DFT results

Formula	Method	Remark	Result
P42/n Nb3Si(100) on P63/mmc Na3Sb(10-11)	r²SCAN+rVV10 with HSE06 band edges	this method failed a lab check: a barrier's change between two metals on one substrate	electron injection barrier -0.347 eV; hole injection barrier 1.24 eV
TaGe2 (10-10) (P6222)/CaO (100) (Fm-3m)	r²SCAN+rVV10 with HSE06 band edges	this method failed a lab check: a barrier's change between two metals on one substrate	electron injection barrier 1.66 eV; hole injection barrier 3.65 eV
NiS (11-20) (R3m)/SiO2 (01-11) (P3221)	r²SCAN+rVV10 with HSE06 band edges	this method failed a lab check: a barrier's change between two metals on one substrate	electron injection barrier 3.84 eV
AuSn (0001) (P63/mmc)/CdF2 (111) (Fm-3m)	r²SCAN+rVV10 with HSE06 band edges	this method failed a lab check: a barrier's change between two metals on one substrate	electron injection barrier 0.528 eV; hole injection barrier 4.70 eV